| Formula | Case | Theory | Remark | Result |
|---|---|---|---|---|
| aluminum on hafnium's site in a stack of monoclinic HfO2(001) sandwiched between TiN(111) electrodes | interface 2, m-HfO2 side, 7.5 Å from the electrode's surface plane, site bonded to 7 O, 6.3×10¹³ /cm² | r²SCAN | one site in one model | Bader charge transfer from defect to electrode, in electrons gained by the electrode 0.04; shortest bond distance from the Al atom, to a neighboring O 1.850 Å; Bader charge of the Al atom 2.60 e |
| Ge on Al's site in a stack of amorphous Al2O3 between Mo(110) electrodes with 6.2 more O per nm² | 2.4 Å from the electrode's outer plane at interface 1, at a site bonded to 5 O, 8.9×10¹³ per cm² | LAK | one site in one model | Bader charge transfer from defect to electrode, in electrons gained by the electrode -0.29; Bader charge of the Ge atom 1.52 e |